Computed values

At the DFT (PBEsol) level, a (100) slab of W-Mo compound W2Mo3 (parent-cubic {211} orientation, thickness of about 13 Å, with replacement of the outermost molybdenum by niobium) shows a calculated band-gap energy of 0.00 eV.